formula  symmetry  system  functional  remark  lowest zone-centre optic mode frequency (negative when imaginary) [1/cm]
TlAlF6  R-3  -  HSE06  -  111.3
Co5Cr  P4/mmm  -  MACE-MPA-0 (machine-learned potential)  -  107.1
B2Ga2InSb5  R3m  -  MACE-MPA-0 (machine-learned potential)  -  30.43
GeSeTe  -  atomically thin sheet, under an in-plane biaxial strain of -0.5%  SOGGA  -  77.90
RbAlP  C2/m  -  PBEsol  -  64.22
Ni2PdSn  P4/mmm  -  PBEsol  -  119.5
Pb2SeSn2Te3  Cmmm  -  PET-OMAD-S (machine-learned potential)  -  -54.40
C3H5N5  P2_1/c  -  HSE06+D3(BJ)  -  33.62
Al3As2InN2  R3m  -  MACE-MPA-0 (machine-learned potential)  -  50.98
Nb3O8Pd  Cm  -  PBEsol  -  22.85
MoNbSi  Pnma  -  PET-OMat-S (machine-learned potential)  -  116.9
BaBi4CaIn2  Imma  -  PET-OMAD-S (machine-learned potential)  -  13.50
Ag2Cl6NaSc  R3  -  MACE-MPA-0 (machine-learned potential)  -  19.38
LaPbPd6  P4/mmm  -  MACE-MPA-0 (machine-learned potential)  -  68.79
Mn2Ni9Pt  P4/mmm  -  MACE-MPA-0 (machine-learned potential)  -  88.61
carbon dioxide  Pnma  at 1 GPa  rev-vdW-DF2  doubtful: the pseudopotential, basis or grid may have caused an error  161.4
GeHg8  I4/mmm  -  PBEsol  -  -39.29
C4H12F4O2Se2Sn2  P-1  at 2 GPa  PET-OMat-S+D3(BJ) (machine-learned potential)  -  56.49
Fe2LaSn  P6_3/mmc  -  MACE-MPA-0 (machine-learned potential)  -  46.74
RuCo7  Pmmm  -  SevenNet-0 (machine-learned potential)  -  75.82
calcium indium oxide  Fd-3m  -  PBEsol  -  90.36
Co2MnRh5  I4/mmm  -  PBEsol  -  126.1
Co2PdSi5Ti  P3m1  -  PET-OMat-S (machine-learned potential)  -  85.93
Ba2CaS6Ta  C2/m  -  SevenNet-0 (machine-learned potential)  -  33.12
HgSSeZn  P3m1  (10-10)-plane biaxial strain: -4.5%  r2SCAN  -  26.28
N2S2SiV2  P-6m2  -  PET-MAD-S 1.6 (machine-learned potential)  -  125.5
CuInS3Sr  Cmcm  -  MACE-MPA-0+D3(BJ) (machine-learned potential)  -  50.41
FeLa2Te  R-3m  -  HSE06  -  73.00
AuGdOSe  P4/nmm  -  r2SCAN  -  -76.74
InKSe2  R-3m  -  SevenNet-l3i5 (machine-learned potential)  -  77.21
Ta7Ti3  C2/m  -  PET-MAD-S 1.6 (machine-learned potential)  -  56.31
La2N3  P-3m1  -  PBEsol  -  69.00